First-principles data

Crystal & Space group & Case & experiment & Method & Remark & Result \\
\hline
La$_2$InN$_3$ & Pnma & - & - & r2SCAN meta-GGA & - & bulk modulus 123 GPa \\
W$_3$O$_8$ & Cmmm & (0 1 0) surface plane & - & r²SCAN+U & - & ionization potential 5.78 eV \\
K$_2$CuVSe$_2$S$_2$ & C2 & - & - & r2SCAN meta-GGA & - & magnetic moment 0.00 μB/atom \\
Ti2GeO6 & Pbcn & (311) surface & - & r2SCAN meta-GGA & - & surface energy 1.10 J/m2 \\
RaPbGe & Pnma & - & - & HSE06 hybrid DFT & - & theoretical band gap 0.59 eV \\
Cu$_2$Zn$_3$O$_5$ & I$\bar{4}$m2 & temperature: 300 & - & Boltzmann equation in the hybrid HSE06 & - & mean width of the phonons, as a share of their frequency, in HSE06 at 300 K 1.0 %; share of the lattice thermal conductivity that is tunnelling between modes at 300 K by the Boltzmann equation in HSE06 1.11 % \\
ZnGa2SiSb4 & I-42m & carriers: both & - & PBEsol, with HSE06's band energies & not converged & electron mobility from full matrix elements, along the best axis 4500 cm²/(V s); electron mobility in the basal plane, where the crystal is tetragonal, trigonal or hexagonal 4200 cm²/(V s); electron mobility along c, where the crystal is tetragonal, trigonal or hexagonal 4500 cm²/(V s); weighted electron mobility, the mobility times the density-of-states mass to the power 3/2 600 cm²/(V s); momentum relaxation time of electrons 400 fs; ambipolar mobility 1996 cm²/(V s) \\
NaTa$_2$CN$_2$ & P$\bar{3}$m1 & (0001) surface plane & - & r2SCAN meta-GGA & - & work function 2.44 eV \\
VOF$_3$ & I4$_1$/a & temperature: 300 & - & Boltzmann equation in PET-MAD, on a structure that the potential relaxed and DFT didn't & - & share of the lattice thermal conductivity that is tunnelling between modes at 300 K by the Boltzmann equation in a learned potential 41.00 %; share of the heat-carrying phonons' scattering that is by four-phonon collisions at 300 K by the Boltzmann equation in a learned potential 13.0 %; free path beyond which half of the heat is carried at 300 K by the Boltzmann equation in a learned potential 9.8 nm; lattice thermal conductivity along a at 300 K by the Boltzmann equation in a learned potential 1.02 W/(m K); lattice thermal conductivity along b at 300 K by the Boltzmann equation in a learned potential 1.02 W/(m K); lattice thermal conductivity along c at 300 K by the Boltzmann equation in a learned potential 0.54 W/(m K) \\
Os4Al7Ge & P4mm & - & - & r2SCAN meta-GGA & - & formation energy -0.49 eV/atom \\
Ti$_3$B$_4$C & R$\bar{3}$m & (01$\bar{1}$8) surface plane & - & r2SCAN meta-GGA & - & surface energy 2.80 J/m2 \\
HfCu$_4$Si$_2$ & P4$_2$/mnm & - & - & the Boltzmann equation for a metal (r²SCAN, scaled by Ziman's formula, with PBEsol's spin-orbit correction) & - & phonon-limited resistivity at 77 K by Ziman's formula in r2SCAN, with any correction for spin-orbit coupling 3.02 μΩ cm \\
SiC & P6$_3$/mmc & - & SiC (3C, F-43m): formation enthalpy -62.7 kJ/mol (298 K) & r²SCANh & - & formation energy 0.07 eV/atom \\
SrCa$_3$Sb$_4$S$_8$F$_4$ & P1 & - & - & r²SCAN+rVV10 & - & bulk modulus 31 GPa \\
Mg$_2$OS & Pmmn & - & - & r2SCAN meta-GGA & - & theoretical least direct gap 3.94 eV \\
Ca2YN2 & R-3m & - & - & r2SCAN meta-GGA & - & formation energy -1.31 eV/atom \\
Li8Cu8B9C30N9I16 & P2 & gap: HSE06, wavelength: 589, thickness: 500 & - & r²SCAN+rVV10 with independent particles and HSE06's gap, at long wavelengths & - & long-wave refractive index by independent particles 2.54; long-wave birefringence by independent particles 0.927 \\
Sc$_2$Mg$_5$N & R$\bar{3}$m & - & - & r2SCAN meta-GGA & - & magnetic moment 0.00 μB/atom \\
V$_2$CH & P3m1 & - & - & r2SCAN meta-GGA & - & resistivity at 300 K 12.0 μΩ cm \\
LiNb3O8 & P21/c & - & - & r2SCAN meta-GGA & - & lattice thermal conductivity along a at 300 K by the Boltzmann equation in r2SCAN 2.41 W/(m K); lattice thermal conductivity along b at 300 K by the Boltzmann equation in r2SCAN 3.43 W/(m K); lattice thermal conductivity along c at 300 K by the Boltzmann equation in r2SCAN 2.35 W/(m K); free path beyond which half of the heat is carried at 300 K by the Boltzmann equation in r2SCAN 23.4 nm; mean lattice thermal conductivity with one isotope of each element at 300 K by the Boltzmann equation in r2SCAN 2.70 W/(m K); share of the heat-carrying phonons' scattering that is by four-phonon collisions at 300 K by the Boltzmann equation in r2SCAN 6.7 % \\
Ti3WC4 & P63/mmc & spin-orbit: if heavy & - & the Boltzmann equation for a metal (r²SCAN, scaled by Ziman's formula, with PBEsol's spin-orbit correction) & - & phonon-limited resistivity at 77 K by Ziman's formula in r2SCAN, with any correction for spin-orbit coupling 2.80 μΩ cm \\
CdTe2 & Pa-3 & temperature: 300 & - & Boltzmann equation in r²SCAN+rVV10 & - & mean lattice thermal conductivity at 300 K by the Boltzmann equation in r2SCAN 0.79 W/(m K); lattice thermal conductivity in its worst direction at 300 K by the Boltzmann equation in r2SCAN 0.79 W/(m K); ratio of the best direction's lattice thermal conductivity to the worst's at 300 K by the Boltzmann equation in r2SCAN 1.00; mean width of the phonons, as a share of their frequency, at 300 K by the Boltzmann equation in r2SCAN 6.80 %; share of the lattice thermal conductivity that is tunnelling between modes at 300 K by the Boltzmann equation in r2SCAN 22.00 % \\
RuZn6 & Fm-3m & no spin & - & r2SCAN meta-GGA & - & formation energy -0.16 eV/atom \\
wurtzite BeTe & - & temperature: 300, bands: hse06, carriers: holes, doping: 19 & - & perturbation theory (r²SCAN) & - & electronic permittivity, as AMSET was given it 6.8 \\